Computed values

Within CCSD(T)//ωB97X-D3(BJ), electron-impact cracking of GeCl2(NH2)2 gas to GeCl(NH2)2⁺ + Cl + 2e⁻ (remark: not checked against measurements) is found to have a 0 K thermochemical threshold energy of 10.94 eV.
Within B2GP-PLYP-D3(BJ)//ωB97X-D3(BJ), the gas-phase dissociative ionization e⁻ + Ga(NMe2)3 → Ga(NMe2)2⁺ + NMe2 + 2 e⁻ (remark: not checked against measurements) is found to have a 0 K thermochemical threshold energy of 9.35 eV.